Computed values

the bimolecular surface reaction of IrCl(CO)3 and Zn(C2H5) adsorbates to Zn(C2H5)Cl and Ir(CO)3 adsorbates on the (111) face of iridium was studied in RPBE//rev-vdW-DF2 (remark: no saddle, and the path may rise further; the top lies below the separated reactants or products), where its maximum energy along the proposed reaction path, relative to the separately adsorbed reactants equals -0.07 eV. the gas-phase reaction AlCl(NH2)2 → AlCl(NH2) + NH2 was studied in ωB97M-V//PBE0-D3(BJ) (remark: not checked against measurements), where its bond dissociation enthalpy, ΔH_298 equals 456.7 kJ/mol, its free energy change ΔG for the reaction at 298 K, 1 bar equals 408 kJ/mol, its free energy change ΔG for the reaction at 500 K, 1 bar equals 375 kJ/mol and its free energy change ΔG for the reaction at 700 K, 1 bar equals 343 kJ/mol.